Computed values

amorphous Ga2O3, O atom (neighbours Ga at 1.78 Å (which has 3 O), Ga at 1.92 Å (5 O), Ga at 1.94 Å (5 O); 3.02 Å from the defect) at an O vacancy with one H 2.1 Å away (charge 0; as H on metal; the missing O was bonded to 3 Ga; the metals nearest to the vacant site are Ga at 1.1 Å, Ga at 1.8 Å, Ga at 3.0 Å, Ga at 3.5 Å and Ga at 3.7 Å) | LAK on r²SCAN geometries (remark: a learned potential made the glass; this form is never the stable one in HSE06) | net s spin on the atom (in its PAW sphere): 0.006 electrons | net p spin on the atom (in its PAW sphere): 0.074 electrons
a-In-Ga-O (cation ratio In:Ga = 1:5), O atom (neighbours Ga at 1.85 Å (which has 4 O), Ga at 1.93 Å (5 O), Ga at 1.99 Å (4 O); 2.76 Å from the defect) at an O vacancy holding one H (charge 0; as H on metal; the missing O was bonded to 3 Ga; nearest metals Ga at 1.8 Å, Ga at 2.1 Å, Ga at 2.1 Å, In at 3.2 Å and Ga at 3.4 Å) | r²SCAN (remark: a learned potential made the glass; it may ionize in a larger cell; this form is never the stable one in HSE06) | net s spin on the atom (in its PAW sphere): 0.008 electrons | net p spin on the atom (in its PAW sphere): 0.027 electrons
a-Ga-Zn-O (cation ratio Ga:Zn = 2:1), Ga atom (neighbours O at 1.81, 1.88, 1.88 and 1.89 Å; nearest metal Ga at 2.88 Å; 2.05 Å from the defect) at an O vacancy (charge +1; the missing O was bonded to 2 Ga and 2 Zn; nearest metals Zn at 1.8 Å, Zn at 1.8 Å, Ga at 2.1 Å, Ga at 2.4 Å and Ga at 3.5 Å) | HSE06 on r²SCAN geometries (remark: a learned potential made the glass; this form is never the stable one in HSE06) | net s spin on the atom (in its PAW sphere): 0.003 electrons | net p spin on the atom (in its PAW sphere): 0.002 electrons | net d spin on the atom (in its PAW sphere): 0.005 electrons
a-Ga-Zn-O (cation ratio Ga:Zn = 1:1), Ga atom (neighbours O at 1.82, 1.83, 1.83 and 1.86 Å; nearest metal Ga at 3.00 Å; 4.67 Å from the defect) at an O vacancy holding one H (charge 0; as H on metal; the missing O was bonded to 3 Ga; nearest metals Ga at 1.9 Å, Ga at 2.0 Å, Ga at 2.4 Å, Zn at 2.9 Å and Zn at 3.4 Å) | HSE06 on r²SCAN geometries (remark: a learned potential made the glass; it may ionize in a larger cell; this form is never the stable one in HSE06) | net s spin on the atom (in its PAW sphere): 0.005 electrons | net p spin on the atom (in its PAW sphere): 0.003 electrons | net d spin on the atom (in its PAW sphere): 0.001 electrons
amorphous Ga-Zn oxide (Ga:Zn = 5:1), Ga atom (neighbours O at 1.81, 1.87 and 1.93 Å; nearest metal Ga at 2.97 Å; 1.5 Å from the defect) with the most spin in its sphere at an O vacancy (charge +1; the missing O was bonded to 3 Ga; nearest metals Ga at 1.5 Å, Ga at 1.7 Å, Ga at 3.0 Å, Ga at 3.2 Å and Ga at 3.6 Å) | r²SCAN (remark: a learned potential made the glass; this form is never the stable one in HSE06) | net s spin on the atom (in its PAW sphere): 0.056 electrons | net p spin on the atom (in its PAW sphere): 0.078 electrons | net d spin on the atom (in its PAW sphere): 0.016 electrons
amorphous In-Ga-Zn oxide (In:Ga:Zn = 1:1:2), O atom (neighbours Ga at 1.81 Å (which has 4 O), Zn at 1.95 Å (4 O), In at 2.06 Å (4 O); 2.77 Å from the defect) at an O vacancy with one H 3.1 Å away (charge 0; as H on metal; the missing O was bonded to 2 Ga and 1 Zn; the metals nearest to the vacant site are In at 1.9 Å, Zn at 2.2 Å, Ga at 2.7 Å, In at 3.0 Å and Ga at 3.1 Å) | r²SCAN (remark: a learned potential made the glass; it may ionize in a larger cell; this form is never the stable one in HSE06) | net s spin on the atom (in its PAW sphere): 0.008 electrons | net p spin on the atom (in its PAW sphere): 0.069 electrons
amorphous mixed oxide of indium, gallium and zinc in the atomic proportions 3:2:1, In atom (neighbours O at 2.07, 2.11, 2.21, 2.21 and 2.29 Å; nearest metal Zn at 3.32 Å; 5.21 Å from the defect) at an O vacancy holding one H (charge 0; as H on metal; the missing O was bonded to 2 In, 1 Ga and 1 Zn; nearest metals Zn at 1.9 Å, Ga at 2.0 Å, In at 2.5 Å, In at 3.0 Å and In at 3.6 Å) | LAK on r²SCAN geometries (remark: a learned potential made the glass; it may ionize in a larger cell; this form is never the stable one in HSE06) | net s spin on the atom (in its PAW sphere): 0.018 electrons | net p spin on the atom (in its PAW sphere): 0.006 electrons | net d spin on the atom (in its PAW sphere): 0.000 electrons
a-In-Ga-O (cation ratio In:Ga = 1:1), Ga atom (neighbours O at 1.83, 1.84 and 1.90 Å; nearest metal Ga at 3.17 Å; 1.62 Å from the defect) with the most spin in its sphere at an O vacancy (charge +1; the missing O was bonded to 1 In and 2 Ga; nearest metals Ga at 1.6 Å, In at 2.1 Å, Ga at 2.8 Å, In at 3.4 Å and Ga at 3.5 Å) | HSE06 on r²SCAN geometries (remark: a learned potential made the glass) | net s spin on the atom (in its PAW sphere): 0.074 electrons | net p spin on the atom (in its PAW sphere): 0.090 electrons | net d spin on the atom (in its PAW sphere): 0.014 electrons
amorphous InGaZnO$_{4}$ with a low mass density of 5.24 g cm⁻³, O atom (neighbours In at 2.11 Å (which has 4 O), In at 2.14 Å (4 O), In at 2.20 Å (5 O), In at 2.32 Å (6 O); 3.58 Å from the defect) at an O vacancy with one H 4.1 Å away (charge 0; as H on metal; the missing O was bonded to 2 In and 1 Zn; the metals nearest to the vacant site are In at 1.8 Å, In at 1.9 Å, Zn at 2.2 Å, Zn at 2.5 Å and In at 3.5 Å) | LAK on r²SCAN geometries (remark: a learned potential made the glass; this form is never the stable one in HSE06) | net s spin on the atom (in its PAW sphere): 0.004 electrons | net p spin on the atom (in its PAW sphere): 0.042 electrons
amorphous In-Ga-Zn oxide (In:Ga:Zn = 1:4:1), O atom (neighbours Ga at 1.90 Å (which has 4 O), Zn at 1.99 Å (3 O), Zn at 2.12 Å (4 O), Ga at 2.34 Å (4 O); 2.42 Å from the defect) at an O vacancy (charge +1; the missing O was bonded to 2 Ga and 1 Zn; nearest metals Ga at 1.7 Å, Zn at 1.7 Å, Ga at 2.9 Å, Ga at 3.1 Å and Ga at 3.3 Å) | HSE06 on r²SCAN geometries (remark: a learned potential made the glass; this form is never the stable one in HSE06) | net s spin on the atom (in its PAW sphere): 0.018 electrons | net p spin on the atom (in its PAW sphere): 0.113 electrons
amorphous mixed oxide of indium, gallium and zinc in the atomic proportions 1:1:4, O atom (neighbours Zn at 1.91 Å (which has 4 O), Zn at 1.96 Å (4 O), In at 2.03 Å (2 O); 3.4 Å from the defect) at an O vacancy holding one H (charge 0; as H on metal; the missing O was bonded to 1 In and 2 Zn; nearest metals Zn at 1.8 Å, Zn at 1.9 Å, In at 2.5 Å, Zn at 2.8 Å and In at 3.0 Å) | r²SCAN (remark: a learned potential made the glass; this form is never the stable one in HSE06) | net s spin on the atom (in its PAW sphere): 0.005 electrons | net p spin on the atom (in its PAW sphere): 0.098 electrons
a-In-Zn-O (cation ratio In:Zn = 5:1), In atom (neighbours O at 2.04, 2.08, 2.08 and 2.18 Å; H at 2.43 Å; nearest metal In at 2.99 Å; 2.21 Å from the defect) at an O vacancy holding one H (charge 0; as H on metal; the missing O was bonded to 3 In; nearest metals In at 2.1 Å, In at 2.1 Å, In at 2.2 Å, In at 3.1 Å and Zn at 3.5 Å) | LAK on r²SCAN geometries (remark: a learned potential made the glass; the structure isn't a minimum in HSE06; it may ionize in a larger cell; this form is never the stable one in HSE06) | net s spin on the atom (in its PAW sphere): 0.023 electrons | net p spin on the atom (in its PAW sphere): 0.029 electrons | net d spin on the atom (in its PAW sphere): 0.014 electrons
amorphous mixed oxide of indium, gallium and zinc in the atomic proportions 1:3:2, Ga atom (neighbours O at 1.84, 1.84 and 1.90 Å; nearest metal Ga at 2.73 Å; 2.52 Å from the defect) with the most spin in its sphere at an O vacancy (charge +1; the missing O was bonded to 3 Ga; nearest metals Ga at 2.1 Å, Ga at 2.5 Å, Ga at 2.6 Å, Zn at 2.7 Å and Ga at 3.5 Å) | HSE06 on r²SCAN geometries (remark: a learned potential made the glass; this form is never the stable one in HSE06) | net s spin on the atom (in its PAW sphere): 0.104 electrons | net p spin on the atom (in its PAW sphere): 0.104 electrons | net d spin on the atom (in its PAW sphere): 0.012 electrons
amorphous mixed oxide of indium, gallium and zinc in the atomic proportions 5:1:3, O atom (neighbours Ga at 1.86 Å (which has 4 O), Zn at 1.97 Å (4 O), In at 2.19 Å (5 O), In at 2.35 Å (6 O); 3.06 Å from the defect) at an O vacancy with one H 2.4 Å away (charge 0; as H on metal; the missing O was bonded to 2 In, 1 Ga and 1 Zn; the metals nearest to the vacant site are In at 2.0 Å, In at 2.0 Å, In at 2.6 Å, In at 3.3 Å and Ga at 3.5 Å) | HSE06 on r²SCAN geometries (remark: a learned potential made the glass; the structure isn't a minimum in HSE06; it may ionize in a larger cell; this form is never the stable one in HSE06) | net s spin on the atom (in its PAW sphere): 0.005 electrons | net p spin on the atom (in its PAW sphere): 0.040 electrons
amorphous In-Ga-Zn oxide (In:Ga:Zn = 2:1:2), O atom (neighbours Zn at 1.95 Å (which has 5 O), In at 2.04 Å (5 O), In at 2.10 Å (4 O); 2.86 Å from the defect) at an O vacancy holding one H (charge 0; as H on metal; the missing O was bonded to 2 In and 1 Zn; nearest metals Zn at 1.8 Å, In at 2.2 Å, In at 2.3 Å, Zn at 2.9 Å and Ga at 3.5 Å) | LAK on r²SCAN geometries (remark: a learned potential made the glass; it may ionize in a larger cell; this form is never the stable one in HSE06) | net s spin on the atom (in its PAW sphere): 0.008 electrons | net p spin on the atom (in its PAW sphere): 0.080 electrons
a-In-Ga-O (cation ratio In:Ga = 1:2), In atom (neighbours O at 2.05, 2.11, 2.13, 2.25 and 2.26 Å; nearest metal Ga at 3.01 Å; 5.11 Å from the defect) at an O vacancy with one H 3.7 Å away (charge 0; as H on metal; the missing O was bonded to 3 Ga; the metals nearest to the vacant site are Ga at 1.8 Å, Ga at 1.9 Å, In at 2.7 Å, Ga at 2.9 Å and Ga at 3.8 Å) | HSE06 on r²SCAN geometries (remark: a learned potential made the glass; this form is never the stable one in HSE06) | net s spin on the atom (in its PAW sphere): 0.002 electrons | net p spin on the atom (in its PAW sphere): 0.001 electrons | net d spin on the atom (in its PAW sphere): 0.000 electrons
amorphous mixed oxide of indium, gallium and zinc in the atomic proportions 5:1:6, Zn atom (neighbours O at 1.98, 1.99 and 2.04 Å; H at 1.72 Å; nearest metal Zn at 2.95 Å; 1.72 Å from the defect) at an O vacancy holding one H (charge 0; as H on metal; the missing O was bonded to 1 In, 1 Ga and 2 Zn; nearest metals Ga at 1.6 Å, In at 2.0 Å, Zn at 2.6 Å, Zn at 2.7 Å and Zn at 2.7 Å) | r²SCAN (remark: a learned potential made the glass; it may ionize in a larger cell; this form is never the stable one in HSE06) | net s spin on the atom (in its PAW sphere): 0.007 electrons | net p spin on the atom (in its PAW sphere): 0.010 electrons | net d spin on the atom (in its PAW sphere): 0.005 electrons
a-Ga-Zn-O (cation ratio Ga:Zn = 1:2), H atom (neighbours Ga at 1.60 Å (which has 3 O); nearest O at 2.73 and 2.73 Å) at an O vacancy holding one H (charge 0; as H on metal; the missing O was bonded to 3 Ga; nearest metals Ga at 1.7 Å, Ga at 1.9 Å, Ga at 2.3 Å, Zn at 3.4 Å and Zn at 3.7 Å) | LAK on r²SCAN geometries (remark: a learned potential made the glass; it may ionize in a larger cell; this form is never the stable one in HSE06) | net s spin on the atom (in its PAW sphere): 0.022 electrons
amorphous mixed oxide of indium, gallium and zinc in the atomic proportions 1:3:6, O atom (neighbours Zn at 1.83 Å (which has 2 O), Zn at 1.91 Å (4 O), Zn at 1.96 Å (4 O); 3.29 Å from the defect) at an O vacancy holding one H (charge 0; as H on metal; the missing O was bonded to 2 Ga and 2 Zn; nearest metals Zn at 2.0 Å, Zn at 2.1 Å, Ga at 2.1 Å, Ga at 2.3 Å and Zn at 3.1 Å) | HSE06 on r²SCAN geometries (remark: a learned potential made the glass; this form is never the stable one in HSE06) | net s spin on the atom (in its PAW sphere): 0.003 electrons | net p spin on the atom (in its PAW sphere): 0.052 electrons
a-Ga-Zn-O (cation ratio Ga:Zn = 1:5), O atom (neighbours Ga at 1.88 Å (which has 4 O), Ga at 1.93 Å (3 O), Zn at 2.07 Å (4 O), Zn at 2.09 Å (4 O); 3.27 Å from the defect) at an O vacancy holding one H (charge 0; as H on metal; the missing O was bonded to 1 Ga and 2 Zn; nearest metals Ga at 1.8 Å, Zn at 1.9 Å, Zn at 1.9 Å, Zn at 3.2 Å and Zn at 3.3 Å) | HSE06 on r²SCAN geometries (remark: a learned potential made the glass; it may ionize in a larger cell; this form is never the stable one in HSE06) | net s spin on the atom (in its PAW sphere): 0.011 electrons | net p spin on the atom (in its PAW sphere): 0.047 electrons
amorphous mixed oxide of indium, gallium and zinc in the atomic proportions 1:2:1, O atom (neighbours Ga at 1.94 Å (which has 5 O), Zn at 2.02 Å (4 O), Ga at 2.03 Å (4 O), In at 2.31 Å (4 O); 1.83 Å from the defect) at an O vacancy with one H 3.8 Å away (charge 0; as H on metal; the missing O was bonded to 1 In and 2 Ga; the metals nearest to the vacant site are In at 1.5 Å, Ga at 1.8 Å, Zn at 2.3 Å, Ga at 2.8 Å and Zn at 3.7 Å) | HSE06 on r²SCAN geometries (remark: a learned potential made the glass; this form is never the stable one in HSE06) | net s spin on the atom (in its PAW sphere): 0.005 electrons | net p spin on the atom (in its PAW sphere): 0.070 electrons
amorphous mixed oxide of indium, gallium and zinc in the atomic proportions 4:2:3, Zn atom (neighbours O at 1.89, 1.95, 2.03 and 2.06 Å; nearest metal Zn at 2.67 Å; 4.77 Å from the defect) at an O vacancy holding one H (charge 0; as H on metal; the missing O was bonded to 2 In and 1 Zn; nearest metals Zn at 1.8 Å, In at 1.8 Å, In at 3.3 Å, Ga at 3.5 Å and In at 3.5 Å) | LAK on r²SCAN geometries (remark: a learned potential made the glass; it may ionize in a larger cell; this form is never the stable one in HSE06) | net s spin on the atom (in its PAW sphere): -0.001 electrons | net p spin on the atom (in its PAW sphere): 0.001 electrons | net d spin on the atom (in its PAW sphere): 0.013 electrons
amorphous In-Ga-Zn oxide (In:Ga:Zn = 3:1:1), In atom (neighbours O at 2.05, 2.06, 2.11, 2.14 and 2.60 Å; nearest metal Ga at 3.09 Å; 2.29 Å from the defect) at an O vacancy with one H 2.9 Å away (charge 0; as H on metal; the missing O was bonded to 2 In, 1 Ga and 1 Zn; the metals nearest to the vacant site are Ga at 1.6 Å, In at 2.2 Å, In at 2.3 Å, Zn at 2.4 Å and Ga at 3.2 Å) | LAK on r²SCAN geometries (remark: a learned potential made the glass; the structure isn't a minimum in HSE06; it may ionize in a larger cell; this form is never the stable one in HSE06) | net s spin on the atom (in its PAW sphere): 0.001 electrons | net p spin on the atom (in its PAW sphere): -0.001 electrons | net d spin on the atom (in its PAW sphere): 0.003 electrons
amorphous mixed oxide of indium, gallium and zinc in the atomic proportions 2:3:1, H atom (neighbours In at 1.94 Å (which has 5 O), In at 2.08 Å (4 O); nearest O at 2.59 and 2.65 Å) at an O vacancy holding one H (charge 0; as H on metal; the missing O was bonded to 3 In; nearest metals In at 2.0 Å, In at 2.1 Å, Ga at 2.4 Å, In at 2.6 Å and Ga at 3.1 Å) | LAK on r²SCAN geometries (remark: a learned potential made the glass; it may ionize in a larger cell; this form is never the stable one in HSE06) | net s spin on the atom (in its PAW sphere): 0.010 electrons
a-In-Zn-O (cation ratio In:Zn = 1:5), H atom (neighbours Zn at 1.69 Å (which has 3 O), Zn at 1.76 Å (4 O); nearest O at 2.41 and 2.55 Å) at an O vacancy with one H 2.7 Å away (charge 0; as H on metal; the missing O was bonded to 1 In and 2 Zn; the metals nearest to the vacant site are In at 1.7 Å, Zn at 2.2 Å, Zn at 2.5 Å, Zn at 2.6 Å and Zn at 3.1 Å) | LAK on r²SCAN geometries (remark: a learned potential made the glass; this form is never the stable one in HSE06) | net s spin on the atom (in its PAW sphere): 0.015 electrons
amorphous In-Ga-Zn oxide (In:Ga:Zn = 2:1:1), In atom (neighbours O at 2.11, 2.11, 2.11, 2.16 and 2.17 Å; nearest metal In at 3.06 Å; 4.85 Å from the defect) at an O vacancy with one H 2.0 Å away (charge 0; as H on metal; the missing O was bonded to 2 In and 2 Zn; the metals nearest to the vacant site are In at 2.1 Å, In at 2.2 Å, Zn at 2.2 Å, Zn at 2.4 Å and Zn at 3.4 Å) | HSE06 on r²SCAN geometries (remark: a learned potential made the glass; it may ionize in a larger cell; this form is never the stable one in HSE06) | net s spin on the atom (in its PAW sphere): 0.004 electrons | net p spin on the atom (in its PAW sphere): 0.001 electrons | net d spin on the atom (in its PAW sphere): 0.000 electrons
amorphous In-Ga-Zn oxide (In:Ga:Zn = 4:1:1), In atom (neighbours O at 2.02, 2.04, 2.08 and 2.12 Å; nearest metal In at 3.31 Å; 2.71 Å from the defect) at an O vacancy (charge +1; the missing O was bonded to 2 In, 1 Ga and 1 Zn; nearest metals Zn at 1.9 Å, Ga at 2.0 Å, In at 2.5 Å, In at 2.7 Å and Ga at 3.2 Å) | LAK on r²SCAN geometries (remark: a learned potential made the glass; the structure isn't a minimum in HSE06; this form is never the stable one in HSE06) | net s spin on the atom (in its PAW sphere): -0.001 electrons | net p spin on the atom (in its PAW sphere): -0.002 electrons | net d spin on the atom (in its PAW sphere): 0.000 electrons
amorphous mixed oxide of indium, gallium and zinc in the atomic proportions 2:1:3, In atom (neighbours O at 2.12, 2.17, 2.17, 2.23, 2.32 and 2.53 Å; nearest metal In at 3.26 Å; 5.07 Å from the defect) at an O vacancy holding one H (charge 0; as H on metal; the missing O was bonded to 1 In and 2 Zn; nearest metals Zn at 1.9 Å, In at 2.2 Å, Zn at 2.2 Å, In at 2.8 Å and Zn at 3.1 Å) | r²SCAN (remark: a learned potential made the glass; it may ionize in a larger cell; this form is never the stable one in HSE06) | net s spin on the atom (in its PAW sphere): 0.003 electrons | net p spin on the atom (in its PAW sphere): 0.000 electrons | net d spin on the atom (in its PAW sphere): 0.000 electrons
amorphous In-Zn oxide (In:Zn = 1:3), O atom (neighbours Zn at 1.87 Å (which has 3 O), Zn at 1.94 Å (4 O), Zn at 2.03 Å (4 O), Zn at 2.04 Å (4 O); 2.04 Å from the defect) at an O vacancy holding one H (charge 0; as H on metal; the missing O was bonded to 4 Zn; nearest metals Zn at 1.9 Å, Zn at 2.1 Å, Zn at 2.1 Å, Zn at 2.7 Å and Zn at 3.3 Å) | r²SCAN (remark: a learned potential made the glass; the structure isn't a minimum in HSE06; it may ionize in a larger cell; this form is never the stable one in HSE06) | net s spin on the atom (in its PAW sphere): 0.004 electrons | net p spin on the atom (in its PAW sphere): 0.037 electrons
a-In-Zn-O (cation ratio In:Zn = 1:2), H atom (neighbours Zn at 1.64 Å (which has 3 O), Zn at 1.73 Å (3 O); nearest O at 2.58 and 2.68 Å) at an O vacancy with one H 3.9 Å away (charge 0; as H on metal; the missing O was bonded to 1 In and 3 Zn; the metals nearest to the vacant site are In at 1.9 Å, Zn at 1.9 Å, In at 2.4 Å, In at 2.6 Å and Zn at 3.2 Å) | HSE06 on r²SCAN geometries (remark: a learned potential made the glass; it may ionize in a larger cell; this form is never the stable one in HSE06) | net s spin on the atom (in its PAW sphere): 0.002 electrons